| formula | space group | case | theory | strain perpendicular to the (001) plane [%] |
|---|---|---|---|---|
| NbGe2 | I4/mmm | -0.75% biaxial strain in the (001) plane | r²SCAN | 0.327 |
| Pt2Co | I4/mmm | -1% biaxial strain in the (001) plane | GGA-PBEsol | 1.066 |
| Al2Co2AuFeTi2 | P-4m2 | +0.75% biaxial strain in the (001) plane | GGA-PBEsol | -0.933 |
| Al4Ni | I4/m | -1.2% biaxial strain in the (001) plane | r²SCAN | 0.922 |
| Al4Ga3Ba2Ge | P-4m2 | +3% biaxial strain in the (001) plane | r²SCAN | -1.879 |
| HfZrO4 | I41/a | +0.5% biaxial strain in the (001) plane | GGA-PBEsol | -0.202 |
| CoVGe2 | P4/nmm | +1% biaxial strain in the (001) plane | r²SCAN | -0.752 |
| Ti4O5 | I4/m | -2% biaxial strain in the (001) plane | r²SCAN | 0.867 |
| Co4TaSc3 | P4/mmm | +1% biaxial strain in the (001) plane | r²SCAN | -1.079 |
| Ni4Cu3 | I4/mmm | +1.5% biaxial strain in the (001) plane | r²SCAN | -2.004 |
| Sn3AgAu4Sr2 | P-4m2 | +1% biaxial strain in the (001) plane | r²SCAN | -1.158 |
| SnNi2La2SiAs2 | P4mm | -0.5% biaxial strain in the (001) plane | r²SCAN | 0.423 |